DFT results

formula, symmetry, theory, electron effective mass [electron masses]
Na₃Ca₂AuO₆, C2/m, r²SCAN, 1.80